1. low-density amorphous structure of InGaZnO4 at 5.53 grams per cubic centimetre, In atom (bonded to 6 O at 2.15 to 2.32 Å), defect-free, quenched sample 4: LAK on r2SCAN geometries (remark: such values missed their lab check, which had only other elements; a learned potential made the glass) quadrupole coupling C_Q of ¹¹⁵In 118 MHz
2. Li2MgTl (Fm-3m, cubic), r2SCAN structure: PBEsol + Boltzmann transport with a constant relaxation time (remark: the same calculation in r2SCAN missed its lab check on Hall coefficients for a constant mean free path) ordinary weak-field Hall coefficient at 295 K (negative if electron-like) 0.525 ×10⁻¹⁰ m³/C
3. S-for-W substitution at the (112)[1-10] symmetric tilt grain boundary in WSi2 with the C11b structure, one solute atom per 0.82 nm²: RPBE (remark: not checked against measurements; the solute relaxes over 1 Å off that site) segregation energy from a substitutional site in bulk WSi2 (negative if bound) (most stable site) -1.90 eV
4. Pd(001)/P4mm-PbTiO3(001)/Pd(001) junction in short circuit, 16 cation planes thick, ending in TiO2 below and PbO above, fcc Pd strained to fit the film, abrupt single-domain model, polarized toward the top interface: spin-polarized r2SCAN+rVV10 on geometries relaxed without spin (remark: the same calculation in HSE06 missed its lab check) electron barrier (interface that the polarization points away from) 1.20 eV, electron barrier (interface that the polarization points toward) 0.65 eV, hole barrier (interface that the polarization points away from) 0.82 eV, hole barrier (interface that the polarization points toward) 1.37 eV
5. wurtzite AlN doped with 8.33% Lu on the cation sites, (0001) film at +1% biaxial strain, one quasi-random Al44Lu4N48 cell: DFT (LDA) (remark: not checked against measurements) longitudinal sound speed along c at open circuit 9.04 km/s
6. clean TiN(100), C atom (bonded to 3 C) of intact adsorbed Pt(MeCp)Me3, coverage 0.86 per nm²: r2SCAN+rVV10 (remark: partly dissociated, with a bond stretched by over 18%) shortest bond length C-C 1.37 Å, longest bond length C-C 1.49 Å, height above the adsorbate-free surface's top heavy atom 2.6 Å
7. Si–N bond cleavage by F⁻ in the silicon nitride cluster model Si(NHSiH3)2(NH2)-NH2 in aqueous solution, 3 further explicit waters, etchant at 1 mol/L, associative path: DLPNO-CCSD(T)/CBS//B3LYP-D4 plus ωB97M-V/SMD solvation (remark: this method missed its lab check; the change with temperature is unreliable; ωB97M-V's Si-N barriers are far below those from measured etch rates) log10 of the Eyring rate per bond in s⁻¹ (80 °C, 1 mol/L of etchant) 1.5
8. gas-phase reaction [CdMe2]2 → 2 CdMe2: r2SCAN-D4//PBE0-D3(BJ) (remark: not checked against measurements; the dimer is a loose pair) dissociation enthalpy at 298 K 14.4 kJ/mol
9. C dangling bond on a top-layer C_Si antisite back-bonded to three C atoms near the polar-face SiO2/4H-SiC interface (model 4), 0.9 Å into the 4H-SiC from interface 1, the Si face, (0001), of 4H-SiC against SiO2, total charge +1, reaction: C-H → bare C + H in a nearby bond: DFT (r2SCAN) (remark: one path at one site in one model; the bonds that change differ from those named; the same calculation in HSE06 missed its lab check) energy of the transition state relative to the neutral passivated site alone and a hole at the valence edge of 4H-SiC 2.41 eV, energy of the final state relative to the neutral passivated site alone and a hole at the valence edge of 4H-SiC 2.28 eV
10. gas-phase dissociative ionization e⁻ + iPr-amd → CH3CNCH(CH3)2 + NiPr⁺ (rearranged) + 2 e⁻, parent molecule: the neutral radical of the N,N'-diisopropylacetamidinato ligand: ωB97M-V//ωB97X-D3(BJ) (remark: not checked against measurements) thermochemical threshold energy at 0 K 9.88 eV
11. polar Pca2₁ phase of ZrO2 with 6.25 cat.% Sc and F on 3.12% of anion sites, stress-free, one quasi-random Zr30Sc2O62F2 cell: DFT (r2SCAN) (remark: not checked against measurements) mean optical permittivity 4.94
12. LiF(100) facet, reaction Li* + F* + SiBr4(g) → Li vacancy + LiBr(g) + SiFBr3(g) at a top Li atom (originally bonded to 5 F), 1.18 nm² cell: HSE06-D3(BJ)//r2SCAN+rVV10 (remark: r2SCAN+rVV10 missed its lab check on which materials etch) overall reaction energy per atom removed 3.26 eV
13. B1 TiC, titanium vacancy: DFT (r2SCAN) (remark: not checked against measurements) isotropic principal value of the elastic dipole (positive if it expands the crystal) -0.6 eV
14. AlMe3 adsorbed on Ru(0001), with a full layer of H in fcc hollows, coverage 0.99 per nm², intact: r2SCAN+rVV10 shortest nonbonded distance from adsorbate Al to surface H 2.43 Å, largest change in Al-C bond length on adsorption 0.010 Å
15. gas-phase dissociative ionization e⁻ + Si(NHtBu) → Si + NHtBu⁺ (rearranged) + 2 e⁻: ωB97M-V//ωB97X-D3(BJ) (remark: not checked against measurements) thermochemical threshold energy at 0 K 9.12 eV
16. Y-substituted polar orthorhombic ZrO2 with Y on 6.25% of cation sites and 1.56% of the O sites vacant to compensate it, (111) film at -1% biaxial strain, one quasi-random Zr30Y2O63 cell, single domain, axis 1 the long one and 3 along the polarization as counted from fluorite: r2SCAN+rVV10 (remark: not checked against measurements) piezoelectric constant d33,f of a clamped film (along its normal) -2.76 pm/V
17. elementary step Al(CH3CH(CH2)CH3)Cl* → Cl* + Al(CH3CH(CH2)CH3)* on the Al/Sc termination of Al3Sc(111): rev-vdW-DF2 Al-Cl distance in the transition state (breaking bond) 3.14 Å, magnitude of the transition state's imaginary frequency (rigid slab) 43 cm-1, zero-point correction to the forward barrier -0.01 eV
18. H-covered diamond(001)-2×1, reaction CH3(g) + H* → CH4(g) (abstraction by a radical) at a surface C atom, 1.01 nm² cell: HSE06-D3(BJ)//r2SCAN+rVV10 (remark: not checked against measurements) adsorption energy before reaction (negative if bound) -0.13 eV, reaction energy (from the separated reactants to the separated products) -0.11 eV, reaction energy (from the separated reactants to the adsorbed products, before desorption) -0.26 eV, desorption energy of the gaseous product 0.15 eV
19. H_O (one H on an O site) in amorphous In-Ga-Zn oxide with In:Ga:Zn = 5:1:6, mean over sites: DD-PBE0 (remark: a learned potential made the glass; not checked against measurements; in r2SCAN it would probably ionise first at some sites) lowest single-hop barrier (charge +1, from H on metal to a hydroxyl) 1.16 eV, lowest single-hop barrier (charge +1, H moves among the metals) 1.37 eV
20. 4H-SiC, yttrium atom occupying a silicon lattice site, 4H polytype, quasi-cubic (k) Si site, charge -1, no free-carrier scattering, 1e20 defects/cm³, averaged over directions: PBEsol (partly with r2SCAN force constants) + T-matrix and Boltzmann transport (remark: the same calculation in r2SCAN missed its lab check on dopants that give free carriers; the defect's scattering is probably a little low; from a small supercell, whose images affect the defect strongly) reduction of the lattice thermal conductivity at 300 K 65 %, added thermal resistivity at 300 K 4.4 m K/kW
21. substitutional N on the O site in amorphous In-Ga-O (In:Ga = 1:1), at an O site originally bonded to Ga at 1.89 Å, Ga at 1.92 Å, In at 2.16 Å, Ga at 2.20 Å, Fermi level at the conduction band minimum, against ½N2 and ½O2: DD-PBE0 (remark: a learned potential made the glass; not checked against measurements, and a related check on crystals missed; a single hole may be bound too weakly; one site in one model) formation energy (charge 0) 4.98 eV
22. amorphous Si3N4 with 4.3×10¹⁴ cm⁻² NH2 and 4.3×10¹⁴ cm⁻² NH, HfCl4 adsorbed on a full inhibitor layer of 2,2,6,6-tetramethyl-3,5-heptanedione (enol) (bound by Hthd + NH2* → C11H19O2* + NH3; 1.7 per nm²), less one molecule per cell,, 1.16 nm² cell: HSE06-D3(BJ)//r2SCAN+rVV10 (remark: not checked against measurements; one patch of a glass that a learned potential made; the reference layer relaxed to a lower form; the slab has a lower form) molecular adsorption energy (negative if bound) -2.22 eV
23. activated complex of the insertion PtCl2(CO)2(g) + SiF2(g) → Pt(SiClF2)Cl(CO)2(g), singlet path: ωB97X-D3(BJ) magnitude of the imaginary frequency 182 cm-1, total Hirshfeld charge on the first reactant's atoms 0.11 e
24. Rh(C2H4)2(ads) → Rh(C2H4)(ads) + C2H4(ads) on mixed-terminated (Al/Rh) RhAl(110): rev-vdW-DF2 Rh-C distance in the transition state (breaking bond) 3.42 Å, magnitude of the transition state's imaginary frequency (rigid slab) 47 cm-1, net Bader charge on the adsorbate in the transition state -0.72 e, zero-point correction to the forward barrier -0.02 eV